Simulation summary

DFT-LDA run on Mg5Pd4Ni in P4/mmm, Pt atom occupying a Pd lattice site (next to 8 Mg, 1 Ni and 5 Pd), site fraction 1/16 (remark: doubtful: it includes the strain energy of another functional's geometry) finished: ΔE_sub = -0.31 eV